1. Ag2CdSiSe2S2 (space group C2): HSE06 birefringence at 248 nm from the HSE06 band structure 0.182, refractive index n at 248 nm from the HSE06 band structure 2.80
2. (11-20) ThNbSi3 surface (space group P63/mmc, No. 194): r²SCAN surface energy 1.74 J/m^2